{"compound": "Al₃Sc", "space_group": "Pm3̄m", "system": "random distribution of interstitial hydrogen, concentration of 12.0 per 100 lattice sites, starting from the MLIP-selected site", "method": "PBEsol", "remark": "the interstitials may not be on their most stable site", "typical nearest-neighbour H–H separation [Å]": 2.95, "typical separation of H from its nearest Sc neighbour [Å]": 1.92, "typical separation of H from its nearest Al neighbour [Å]": 1.83, "typical nearest-neighbour Sc–Sc separation [Å]": 4.07, "typical separation of Sc from its nearest Al neighbour [Å]": 2.84, "typical nearest-neighbour Al–Al separation [Å]": 2.81}